compound	symmetry	system	theory	nearest-neighbour Mo–N distance, charge state +5 [angstrom]	nearest-neighbour Mo–N distance, charge state +3 [angstrom]	nearest-neighbour Mo–N distance, charge state +2 [angstrom]	nearest-neighbour Mo–B distance, charge state +1 [angstrom]	nearest-neighbour Mo–B distance, charge state 0 [angstrom]	nearest-neighbour Mo–B distance, charge state -1 [angstrom]
monoclinic Al7BN8	Cm, #8	interstitial Mo atom (Mo_{i}), an ordered alloy	DD-RSH-CAM	1.72	1.77	1.95	1.86	1.78	1.81